First-principles data

| formula | space group | method | resistivity–mean free path product along the worst axis [×10⁻¹⁶ Ω m²] |
|---|---|---|---|
| SrCaAuSi3 | Fmmm | r²SCAN | 115 |
| Tb5Au2Sb | I4/mcm | r²SCAN | 28.1 |
| Mg2Pd3Ga9 | C2/c | r²SCAN | 23.8 |
| CuAuTe2 | C2/m | r²SCAN+rVV10 | 59.9 |
| BaGeSi | Pmmm | r²SCAN | 42.5 |
| HfTa5C4 | C2/m | r²SCAN | 39.4 |
| Sc3RhC4 | C2/m | r²SCAN | 89.0 |
| Hf2MnCo2 | Immm | r²SCAN | 24.6 |